Task: estimate the transition-state theory on r²SCAN+rVV10 result for one He atom in non-crystalline InGaZnO4 (at one cell's bottleneck, in a ring of 3 Ga, 1 Zn and 4 O atoms, centred 1.67 Å from the nearest atom of the undisturbed glass, closest contact He to O 2.05 Å) (remark: not checked against measurements; a learned potential made the glass; uncertain by an order of magnitude or more; a real film may be far more permeable).
Answer: log10 permeability coefficient (mol m⁻¹ s⁻¹ Pa⁻¹) for that cell at 25 °C, dilute gas -37.7, log10 permeability coefficient (mol m⁻¹ s⁻¹ Pa⁻¹) for that cell at 200 °C, dilute gas -28.7 and log10 permeability coefficient (mol m⁻¹ s⁻¹ Pa⁻¹) for that cell at 400 °C, dilute gas -24.2